[r²SCAN] Dy3Y2Pd2Pb (space group I-42m), species: H2: energy release (−ΔE) on reactive uptake of H2 = 2.38 eV per molecule, first-step gravimetric H2 capacity = 0.06 %